transition-state theory on rev-vdW-DF2//r²SCAN+rVV10 gives (1,3-cyclohexadiene)(methylcyclopentadienyl)iridium adsorbed on a full inhibitor layer of (dimethylamino)trimethylsilane (bound by SiMe3(NMe2) + H* → SiC3H9* + C2H7N; 2.8 per nm²) on OH-terminated amorphous SiO2 (4.1 OH nm⁻²) (A = 1.45 nm², P = 10 Pa) (remark: not checked against measurements; one patch of a glass that a learned potential made; the slab has a lower form; with estimated vibrations) a log10 of the equilibrium fractional coverage by the intact molecule, ignoring reactions (250 °C) of -10.1.

transition-state theory on HSE06-D3(BJ)//r²SCAN+rVV10 gives ZrCl4 adsorbed on a full inhibitor layer of (dimethylamino)trimethylsilane (bound by SiMe3(NMe2) + H* → SiC3H9* + C2H7N; 2.5 per nm²) on OH-terminated amorphous HfO2 (6.7 OH nm⁻²) (A = 1.19 nm², P = 10 Pa) (remark: not checked against measurements; one patch of a glass that a learned potential made; with estimated vibrations) a log10 of the equilibrium fractional coverage by the intact molecule, ignoring reactions (250 °C) of -0.8.